With harmonic transition-state theory on r2SCAN+rVV10//rev-vdW-DF2, we obtain for the reaction Ti(N(CH3)2)2* + H* → Ti(N(CH3)2)* + HN(CH3)2* on Si-terminated TiSi(210) (axes b < c < a) (remark: the same calculation in rev-vdW-DF2 missed its lab check on barriers; a lower minimum lies just before the saddle; only an estimate, as no saddle converged) a log10 of the site-normalized forward rate constant in s⁻¹ at unit coverages, 200 °C of -1.4, a log10 of the site-normalized forward rate constant in s⁻¹ at unit coverages, 300 °C of 1.1 and a log10 of the site-normalized forward rate constant in s⁻¹ at unit coverages, 400 °C of 2.9.
With harmonic transition-state theory on optB88-vdW//rev-vdW-DF2, we obtain for decomposition of adsorbed CH3CHC(O)CHCCHCHC to adsorbed CH3CHC(O)CHC and adsorbed CHCHC on the Ru(0001) surface (remark: the same calculation in rev-vdW-DF2 missed its lab check on barriers) a log₁₀ of the forward rate constant kf (s⁻¹) at 200 °C of 2.0, a log₁₀ of the forward rate constant kf (s⁻¹) at 300 °C of 4.0, a log₁₀ of the forward rate constant kf (s⁻¹) at 400 °C of 5.4 and a log10 of the reverse rate coefficient in s⁻¹ per surface site at 300 °C, for unit coverages of the reacting species of 5.5.
With harmonic transition-state theory on r2SCAN+rVV10//rev-vdW-DF2, we obtain for *HCOOH + *Br → *HCOO + *HBr on Mo(321) (remark: the same calculation in rev-vdW-DF2 missed its lab check on barriers) a log10 of the site-normalized forward rate constant in s⁻¹ at unit coverages, 200 °C of -2.8, a log10 of the site-normalized forward rate constant in s⁻¹ at unit coverages, 300 °C of 0.1, a log10 of the site-normalized forward rate constant in s⁻¹ at unit coverages, 400 °C of 2.2 and a log10 of the reverse rate coefficient in s⁻¹ per surface site at 300 °C, for unit coverages of the reacting species of 11.6.
Calculations on the reaction SiCl4* → SiCl3* + Cl* on Si-terminated tetragonal MoSi2(112) precovered with 3.2 CH per nm² (1.24 nm² cell) with harmonic transition-state theory on rev-vdW-DF2 (remark: this method missed its lab check on clean surfaces' barriers; the saddle is mainly another motion than the bond's breaking) yield a log₁₀ of the forward rate constant kf (s⁻¹) at 200 °C of 8.5, a log₁₀ of the forward rate constant kf (s⁻¹) at 300 °C of 9.2, a log₁₀ of the forward rate constant kf (s⁻¹) at 400 °C of 9.6, a log10 of the reverse rate coefficient in s⁻¹ per surface site at 300 °C, for unit coverages of the reacting species of -6.9 and a log10 of the reactive sticking probability at 300 °C, assuming no blocking by the layer of -2.8.
Calculations on the splitting of the NO adsorbate into nitrogen and oxygen adatoms on the silicon-terminated (011) face of IrSi (unit-cell edges b < a < c) with harmonic transition-state theory on RPBE//rev-vdW-DF2 yield a log₁₀ of the forward rate constant kf (s⁻¹) at 200 °C of 8.8, a log₁₀ of the forward rate constant kf (s⁻¹) at 300 °C of 9.6, a log₁₀ of the forward rate constant kf (s⁻¹) at 400 °C of 10.1 and a log10 of the reverse rate coefficient in s⁻¹ per surface site at 300 °C, for unit coverages of the reacting species of 2.8.
Calculations on the reaction SiC* → C* + Si* on Si-terminated NiSi2(111) with harmonic transition-state theory on rev-vdW-DF2 (remark: this method missed its lab check on barriers; the surface itself rearranges) yield a log₁₀ of the forward rate constant kf (s⁻¹) at 200 °C of 3.0, a log₁₀ of the forward rate constant kf (s⁻¹) at 300 °C of 4.7, a log₁₀ of the forward rate constant kf (s⁻¹) at 400 °C of 5.9 and a log10 of the reverse rate coefficient in s⁻¹ per surface site at 300 °C, for unit coverages of the reacting species of 6.8.
With harmonic transition-state theory on RPBE//rev-vdW-DF2, we obtain for the surface reaction AlBr_ad → Al_ad + Br_ad on the Al termination of Al3Ta(110) (remark: the surface itself rearranges; the saddle is mainly another motion than the bond's breaking) a log₁₀ of the forward rate constant kf (s⁻¹) at 200 °C of 12.7, a log₁₀ of the forward rate constant kf (s⁻¹) at 300 °C of 12.7 and a log₁₀ of the forward rate constant kf (s⁻¹) at 400 °C of 12.7.
Calculations on the reaction CH* → C* + H* on Pt(111) with harmonic transition-state theory on optB88-vdW//rev-vdW-DF2 (remark: the same calculation in rev-vdW-DF2 missed its lab check on barriers) yield a log₁₀ of the forward rate constant kf (s⁻¹) at 200 °C of 0.5, a log₁₀ of the forward rate constant kf (s⁻¹) at 300 °C of 2.8, a log₁₀ of the forward rate constant kf (s⁻¹) at 400 °C of 4.4 and a log10 of the reverse rate coefficient in s⁻¹ per surface site at 300 °C, for unit coverages of the reacting species of 6.4.